Calculated properties

At the HSE06 hybrid DFT level, In2 Mg2 O5 in No. 194 shows a calculated minimum direct band gap of 3.148 eV, a directional harmonic mean hole mass ⟨1/m<sub>h</sub>*⟩⁻¹ of 3.139 m0 and a median energy of optical excitations of 9.868 eV.
According to r2SCAN meta-GGA, Na1 O4 Rb2 Sb1 in No. 82 has a conduction-band effective mass of 0.46 m0.
According to DFT-LDA, Cd1 Ge1 Rb2 Se4 in No. 82 has a conduction-band effective mass of 0.24 m0.
At the DFT (PBEsol) level, Pd2AlSn in P21/c (-1.6% uniaxial strain along [001]) shows a mean atomic volume of 17.0 Å^3/atom.
At the N12 level, Hg2 Pb2 Sn1 Te5 in No. 160 (remark: doubtful: it includes the strain energy of another functional's geometry) shows a formation energy from the elements of -0.17 eV/atom.
According to PET-OMat-S (machine-learned potential), La1 O6 Sc1 W1 in No. 149 has a min. optical phonon freq. at Γ (imag. as negative) of 107.5 cm^-1.
According to revTPSS, Co2 Rh1 Ta1 in No. 123 (-1% isotropic strain within the (100) plane) has a calculated bandgap energy of 0.00 eV.
At the PET-OMAD-S (machine-learned potential) level, ordered Zn<sub>0.5</sub>Mg<sub>0.5</sub>Se in No. 26 shows a min. optical phonon freq. at Γ (imag. as negative) of 44.41 cm^-1.
According to PET-OMat-S (machine-learned potential), Bi1 Ni4 Sb1 Sn2 in No. 139 (remark: without LO-TO splitting) has a highest-frequency Γ mode without LO–TO splitting of 203 cm^-1.
According to r2SCAN meta-GGA, Al5 Co4 Mo1 in No. 123 (-2.4% isotropic strain within the (001) plane) has an average DOS within approximately ±0.2 eV of the Fermi level of 0.457 states/eV per atom and a mean biaxial stress (tension positive) of -4.327 GPa.
According to vdW-DF2, CdI2-type SiS2 in P-3m1 (+2.25% shear strain between [0001] and [11-20]) (remark: doubtful) has a conduction-band effective mass of 0.41 m0.
According to PET-OMat-S (machine-learned potential), Au1 Ni1 Pd2 Sn2 in No. 156 (remark: without LO-TO splitting) has a highest-frequency Γ mode without LO–TO splitting of 189 cm^-1.
According to r²SCAN+rVV10, TiTa2 in P63/mmc has a mean atomic volume of 18.5 Å^3/atom.
According to PBEsol+DMFT, N2 Ti1 V1 in No. 166 (-2.25% isotropic strain within the (0001) plane) has a max. long-lived d moment (PM state) of 0.573 Bohr magnetons, a largest equal-time local magnetic moment of any d shell of 1.866 Bohr magnetons and a QP mass enhancement of 1.597.
According to BLYP, Mg2 Pt2 Si3 in No. 12 (constrained to the Mg<sub>2</sub>Ni<sub>2</sub>Si<sub>3</sub> lattice) has an average DOS within approximately ±0.2 eV of the Fermi level of 0.246 states/eV per atom.
At the HSE06 hybrid DFT level, ordered Cd<sub>0.5</sub>Hg<sub>0.5</sub>Se<sub>0.25</sub>Te<sub>0.75</sub> in No. 166 shows a calculated bandgap energy of 0.00 eV.